| Formula | System | Functional | Remark | Lower limit of log10 of the uptake rate on Mo(110) over that on methylated SiO2 (250 °C) | Lower limit of log10 of the uptake rate on Mo(110) over that on methylated SiO2 (400 °C) | Lower limit of log10 of the uptake rate on Mo(110) over that on methylated SiO2 (550 °C) | Upper limit of log10 of the uptake rate on Mo(110) over that on methylated SiO2 (250 °C) | Upper limit of log10 of the uptake rate on Mo(110) over that on methylated SiO2 (400 °C) | Upper limit of log10 of the uptake rate on Mo(110) over that on methylated SiO2 (550 °C) |
|---|---|---|---|---|---|---|---|---|---|
| bare Mo(110) versus amorphous SiO2 with 4.1 Si-CH3 per nm² | initial uptake of MoCl5 after the inhibitor aniline (100 Pa; a layer with a one-molecule gap in each cell wherever it stays), precursor pressure of 10 Pa | transition-state theory on rev-vdW-DF2//r2SCAN+rVV10 (no better than guessing on published processes) | this method missed its lab check on sticking probabilities; first steps on ideal surfaces, not a film's selectivity; one patch of a glass that a learned potential made; the limits are for a further step that takes 1 s or no time; the slab may have a lower form; this approach missed its lab check on selectivity; uptake on Mo(110) may be too high; uptake on methylated SiO2 is rough | 18.9 | 15.8 | 13.8 | 22.2 | 18.4 | 16.0 |